Compound; Case; Functional; Remark; E_a from the adsorbed reactant [eV]; E_TS − E(separately adsorbed products) [eV]; ΔE_a,app (covered − clean), with gas-phase reference states [eV]
the reaction H2O* → OH* + H* on Rh(211) precovered with 2.8 CH2CHCH2 per nm²; 1.07 nm² cell; optB88-vdW//rev-vdW-DF2; the same calculation in rev-vdW-DF2 missed its lab check on clean surfaces' barriers; 0.73; 0.95; 0.21